Within DFT (PBEsol), Hf4Au4InGa3 (P-43m) (at 3 GPa) (remark: without LO-TO splitting) is found to have a highest zone-center phonon of 203 cm-1. S2 Se4 Ti3 (P3m1, trigonal) was studied in r²SCAN+D3(BJ) (remark: without LO-TO splitting), where its highest zone-center phonon equals 366 cm-1. Within r2SCAN meta-GGA, As1 Fe3 Pt3 Sb2 (P-6, hexagonal) (remark: without LO-TO splitting) is found to have a highest zone-center phonon of 235 cm-1. Within r2SCAN meta-GGA, Co2 Hf1 Si2 (I4/mmm, tetragonal) ((100) plane strained biaxially by +1.5%, remaining dimensions unchanged) (remark: without LO-TO splitting) is found to have a highest zone-center phonon of 504 cm-1. Within r2SCAN meta-GGA, K2ZrH6 (P-62m) (remark: doubtful: two programs disagree under PBEsol; without LO-TO splitting) is found to have a highest zone-center phonon of 1385 cm-1. rutile SnO2 (P42/mnm, tetragonal) (uniaxial strain ε = -3% along [110]) was studied in r2SCAN meta-GGA (remark: without LO-TO splitting), where its highest zone-center phonon equals 803 cm-1. Experimentally, unstrained SnO2 (rutile, P42/mnm) has a highest zone-centre phonon of 776 cm⁻¹ (B2g Raman). La6As3P (Cm) (+1.5% uniaxial strain along [100]) was studied in DFT (PBEsol) (remark: without LO-TO splitting), where its highest zone-center phonon equals 252 cm-1. Cl1 Ga1 Te1 (P21/m, monoclinic) was studied in optPBE-vdW (remark: without LO-TO splitting), where its highest zone-center phonon equals 368 cm-1. Within HSE06 hybrid DFT, Ag1 Ga1 Ni1 Sr1 (R3m, rhombohedral) (remark: without LO-TO splitting) is found to have a highest zone-center phonon of 192 cm-1. Ni1 O2 Pd1 (R-3m, rhombohedral) was studied in r2SCAN meta-GGA (remark: without LO-TO splitting), where its highest zone-center phonon equals 626 cm-1. Ag1 O4 V1 Zn1 (I-4, tetragonal) was studied in DFT (PBEsol) (remark: without LO-TO splitting), where its highest zone-center phonon equals 830 cm-1. Within PET-OMat-S (machine-learned potential), Al5 Co1 Ni4 (P4/mmm, tetragonal) (remark: without LO-TO splitting) is found to have a highest zone-center phonon of 358 cm-1. Br1 Cl1 (Cmcm, orthorhombic) (biaxially strained by +0.5% in the (100) plane) was studied in HSE06+D3 (remark: without LO-TO splitting), where its highest zone-center phonon equals 298 cm-1. Au6 Cu1 Li1 Sc4 (I4mm, tetragonal) was studied in r2SCAN meta-GGA (remark: without LO-TO splitting), where its highest zone-center phonon equals 428 cm-1. Within PET-OMat-S (machine-learned potential), beta1-Cu3Al (Fm-3m, cubic) (remark: without LO-TO splitting) is found to have a highest zone-center phonon of 285 cm-1. Within DFT (PBEsol), Ge9 Pb1 (I-4m2, tetragonal) (remark: without LO-TO splitting) is found to have a highest zone-center phonon of 271 cm-1. Cd2 S2 Te3 Zn3 (R3m, rhombohedral) was studied in r2SCAN meta-GGA (remark: without LO-TO splitting), where its highest zone-center phonon equals 313 cm-1. Within r2SCAN meta-GGA, chalcopyrite MgGeAs2 (remark: without LO-TO splitting) is found to have a highest zone-center phonon of 293 cm-1. argutite (GeO2) (+3% shear deformation between [001] and [110]) was studied in rigid-ion Morse (force field) (remark: without LO-TO splitting), where its highest zone-center phonon equals 976 cm-1. Measurements on unstrained GeO2 (rutile, P42/mnm) find a highest zone-centre phonon of 870 cm⁻¹ (single crystal, B2g, Raman). Within rev-vdW-DF2, NbWS2Te2 (P3m1) (remark: without LO-TO splitting) is found to have a highest zone-center phonon of 368 cm-1. Within DFT (PBEsol), ordered Sc0.5In0.5N (P3m1, trigonal) (12 GPa) (remark: without LO-TO splitting) is found to have a highest zone-center phonon of 598 cm-1. Within DFT (PBEsol), ordered Mg0.75Hg0.25O (Cmmm, orthorhombic) (remark: without LO-TO splitting) is found to have a highest zone-center phonon of 560 cm-1. Within PET-MAD-S 1.6 (machine-learned potential), Mg1 Sn5 (P-62m, hexagonal) (remark: without LO-TO splitting) is found to have a highest zone-center phonon of 156 cm-1. Within HSE06 hybrid DFT, C1 Ca2 La4 N1 Sn2 (I4/mmm, tetragonal) (remark: without LO-TO splitting) is found to have a highest zone-center phonon of 411 cm-1.